DFT results

formula	space group	system	measured	functional	remark	result
Mg3Ge	#176	-	-	PBEsol	doubtful: the k-mesh, or the interpolation on it, may be too coarse	electronic DOS in a window of about ±0.2 eV centered on the Fermi energy 0.384 states/eV per atom
MoReS2Se2	-	2D form	-	PBEsol	doubtful	WF 4.1 eV
HfVO4	#14	-	-	MACE-MPA-0 (machine-learned potential)	without LO-TO splitting	top zone-centre optical mode 768 1/cm
Pd5CoSi2Ge	#38	-3% uniaxial strain along [100]	-	PBEsol	-	longest Ge bond length in the first coordination shell 2.667 Å; mean strain normal to the load axis 1.326 %
ordered In0.625Ga0.375P0.375Sb0.625	#6	-	-	PET-OMAD-S (machine-learned potential)	-	frequency of the lowest Γ-point optical mode (negative values denote imaginary frequencies) 23.65 1/cm
GaAl2SbAs2	I-4m2	-	-	SevenNet-l3i5 (machine-learned potential)	-	E_form -0.3 eV per atom
rock-salt TiN	-	-	shear modulus 192 GPa (cubic), Young's modulus 440 GPa, C11 625 GPa (cubic), C12 165 GPa (cubic), C44 163 GPa (cubic), Poisson's ratio 0.25	SevenNet-0 (machine-learned potential)	-	Voigt–Reuss–Hill shear modulus 144.3 GPa; aggregate Young's modulus Y (VRH) 372.5 GPa; C11 645.1 GPa; C12 122.0 GPa; C44 94.76 GPa; polycrystalline Poisson's ratio ν (Hill average) 0.290
beta-Ga2O3	C2/m	+1.2% biaxial strain in the (001) plane	-	PBEsol	-	longest O bond length in the first coordination shell 2.093 Å; lattice strain Δd/d_0 of the (001) planes -0.754 %
NbS2Cl2	C2/m	-0.8% uniaxial strain along [100]	-	r2SCAN+D3(BJ)	-	longest S bond length in the first coordination shell 2.000 Å; mean strain normal to the load axis 0.160 %
ordered Mg0.2Hg0.8S	#119	-	-	mBJ	-	directionally averaged hole effective mass (harmonic mean) 0.408 m_0
MgPtAs2	#160	-	-	PBE	-	V/N 25 Å^3/atom
WHfSi2	#187	-	-	r2SCAN	-	frequency of the lowest Γ-point optical mode (negative values denote imaginary frequencies) 113.6 1/cm
Cs2SiF6	#225	on the lattice of Tl2SiF6	-	LDA	-	computed direct gap E_g,dir 8.303 eV
As3Sb	#6	at 1 GPa	-	PBEsol	-	longest As bond length in the first coordination shell 3.218 Å; volume change -1.976 %
Mo6Co7	#166	-	a = 4.762, c = 25.615 Å (μ (Fe7W6 type), single crystal, X-ray diffraction)	PBEsol	-	a 4.688 Å; c 25.13 Å; theoretical density 10.30 g cm⁻³; avg. NN distance r_NN 2.446 Å; minimum first-shell distance around Mo 2.487 Å; longest Mo bond length in the first coordination shell 2.989 Å
HfSi2O6	#5	-0.8% biaxial strain in the (001) plane	-	PBE	-	m_e* 0.55 m_0
Ge3SSeTe	Cm	-	-	PBE	-	a 17.67 Å; lattice parameter b 4.010 Å; c 4.278 Å; theoretical density 5.058 g cm⁻³; avg. NN distance r_NN 2.614 Å; ∠(a, c) of the conventional cell 98.60 °
InNbO4	Cmmm	-	-	PBE	doubtful: it includes the strain energy of another functional's geometry	E_form -2.1 eV per atom
PbGa2O4	#9	-	-	SevenNet-l3i5 (machine-learned potential)	-	E_form -1.7 eV per atom
ScYAl2N4	#10	-3% biaxial strain in the (010) plane	-	PBEsol	-	longest N bond length in the first coordination shell 2.272 Å; lattice strain Δd/d_0 of the (010) planes 1.910 %
RuIr2NbO8	Cmm2	-0.8% uniaxial strain along [001]	-	MACE-MPA-0 (machine-learned potential)	-	ΔE vs. the undeformed cell 0.398 meV/atom; applied uniaxial stress (σ > 0 for tension) -1.369 GPa
SrMg2Al	#123	-	-	PBEsol	doubtful	Fermi velocity averaged over the Fermi surface 5.044 10⁵ m/s
Pt4Pd	#166	+0.8% biaxial strain in the (0001) plane	-	PET-MAD-S 1.6 (machine-learned potential)	-	ΔE vs. the undeformed cell 1.180 meV/atom; ⟨σ_∥⟩ (tension positive) 1.510 GPa
FeCo2C	#62	-	-	PBE	-	maximum local spin moment 2.120 μB